DFT results

We ran DFT-r2SCAN on N substituting for O (site 1 of 2) in Cs3TaO8 (I-42m) (1 in 16) (remark: doubtful) and found that its maximum site-projected spin moment is 0.487 Bohr magnetons.
When an Al-for-Ni substitution (AlNi) in B20 nickel monosilicide (25% Al substitution) is calculated with DFT-r2SCAN, the DOS within ~0.4 eV of E$_{F}$ is 0.372 states/eV per atom.
When YScN$_{2}$ (No. 123) is calculated with DFT-HSE06, the calculated E$_{g}$ (direct) is 1.017 eV.
We ran SevenNet-0 (machine-learned potential) on ordered Ga$_{0.4}$Al$_{0.6}$As (No. 44) and found that its average volume per atom is 23.6 Å^3/atom.
When the Sc$_{2}$Ni$_{2}$Sn (1 0 0) surface (No. 127) (d$_{slab}$ = 7.0 Å) is calculated with DFT (LDA), the DOS within ~0.2 eV of E$_{F}$ is 0.726 states/eV per atom.
We ran DFT-r2SCAN on a N-for-C substitution (NC) (next to 3 Si and 1 W) in WSiC$_{2}$ (No. 156) (1/18 substitution) and found that its DOS within ~0.4 eV of E$_{F}$ is 0.315 states/eV per atom.
When cubic dipotassium hexabromoplatinate is calculated with HSE06@PBE, the calculated bandgap is 2.07 eV.
We ran DFT-PBE on the CuPt-ordered In$_{0.5}$Al$_{0.5}$P (11$\bar{2}$0) surface (No. 160) (d$_{slab}$ = 4.0 Å) and found that its electron affinity (EA) is 3.66 eV.
When the TaSiC$_{2}$ (11$\bar{2}$0) surface (No. 156) (d$_{slab}$ = 9.7 Å) is calculated with DFT-PBE, the DOS within ~0.2 eV of E$_{F}$ is 0.310 states/eV per atom.
When a Sn-for-Al substitution (SnAl) in scandium orthoaluminate (No. 161) (1/8 substitution) is calculated with DFT (LDA) (remark: doubtful: it includes the strain energy of another functional's geometry), the substitution energy is 6.94 eV.
We ran DFT-PBEsol on tantalum digermanide (No. 180) and found that its lattice parameter a is 4.944 Å, its length of lattice vector c is 6.739 Å, its mass density is 11.39 g cm⁻³, its mean nearest-neighbour distance is 2.655 Å and its mean bond length at the Ta site for 10-fold coordination is 2.779 Å. Experimentally, it has a = 4.943 Å (CrSi2 type) and a density of 11.28 g/cm³ (CrSi2 type, pycnometric).
When a neutral gallium-on-vanadium antisite in GaVC2 (R3m, #160) (28-atom supercell) is calculated with DFT-PBEsol (remark: doubtful), the cell spin magnetic moment is 0.158 Bohr magnetons and the maximum site-projected spin moment is 0.026 Bohr magnetons.